Computed values

ZrRh2Cu (P4/mmm, #123) | DFT (r2SCAN) | mean E_vac for a set of vacancies: 2.03 eV
Ag2Al2TeSe3 (C2, #5) | DD-RSH-CAM with spin-orbit coupling | computed band gap: 2.61 eV
calcium magnesium silicide (Pnma, #62), (100) face | DFT (r2SCAN) | IP: 2.08 eV
Sc2TiN3 (Immm, #71), (001) face, slab: large | DFT (r2SCAN) | E_ads(F) from r2SCAN: -1.811 eV
FePtSb4 (P2_1/c, #14), (010) face | DFT (r2SCAN) | surface energy σ: 0.94 J/m²
2H-tungsten(IV) sulfide (P6_3/mmc, #194) | r²SCAN+rVV10 | D_calc: 7.48 g/cm3 | energy relative to competing phases: 6 meV per atom | cohesive energy Ec: 5.76 eV/atom [experiment: density 7.4 g/cm³, cohesive energy 5.71 eV per atom (heats of formation)]
tetraphosphorus hexasulfide (P2_1/c, #14), Bi-on-P substitution (Bi_P) | the study of a defect in HSE06 (with r²SCAN+rVV10's lattice and size correction) | defect acceptor charge transition level (CTL) relative to EV from the HSE06 hybrid functional: 2.53 eV | HSE06 depth of the defect's deepest level from the nearer band edge: 0.54 eV
Pb4Sn11VTe16 (Cm, #8) | r²SCAN+rVV10 | D_calc: 6.87 g/cm3 | energy relative to competing phases: 28 meV per atom | cohesive energy Ec: 3.31 eV/atom | D(EF): 0.00 per eV per atom
TiCo4Ga3 (I4/mmm, #139), (100) face | DFT (r2SCAN) (remark: on (100), with the saddle 0.46 eV below the gas) | energy barrier for dissociating gaseous H2O on the surface (r²SCAN): 0.00 eV
gamma-nickel | DFT (r2SCAN) | shear modulus G: 108 GPa | elastic modulus: 279 GPa [experiment: shear modulus 78 GPa (fcc), Young's modulus 199.5 GPa (293 K, unmagnetised, soft)]
Ru5Rh3 (Pmm2, #25) | DFT (r2SCAN) | shear modulus G: 162 GPa | elastic modulus: 414 GPa
CaY2O4 (Fd-3m, #227), Ho interstitial defect (Ho_i) | r²SCAN, against HSE06's band edges | distance of the deepest charge transition level from the closer band edge: 0.93 eV